First-principles data

With r2SCAN meta-GGA, we obtain for Al5Cu4Pd [P4/mmm] a bulk modulus of 139 GPa. With r2SCAN meta-GGA, we obtain for CrGe2Zr [Pbam] a bulk modulus of 111 GPa. With r2SCAN meta-GGA, we obtain for Ga4NiRhSr2 [Amm2] a bulk modulus of 63 GPa. With r2SCAN meta-GGA, we obtain for B4HfSc [P6/mmm] a bulk modulus of 224 GPa. With r2SCAN meta-GGA, we obtain for Au3Rb2Tl [Pmma] a bulk modulus of 32 GPa. Calculations on TiV6Mo2 [C2/m] with r2SCAN meta-GGA yield a bulk modulus of 158 GPa. With r²SCAN+rVV10, we obtain for BiTeZr3 [P21/m] a bulk modulus of 78 GPa. With r2SCAN meta-GGA, we obtain for Hf4Co4Si7 [I4/mmm] a bulk modulus of 198 GPa. Calculations on AgPtSc2 [Fm-3m] with r2SCAN meta-GGA yield a bulk modulus of 121 GPa. With r2SCAN meta-GGA, we obtain for TiAs (titanium arsenide) [P63/mmc] a bulk modulus of 127 GPa. With r2SCAN meta-GGA, we obtain for Cr2C (dichromium carbide) [P-31m] a bulk modulus of 158 GPa. With r2SCAN meta-GGA, we obtain for AgBa3Zn2 [P4/mmm] a bulk modulus of 23 GPa.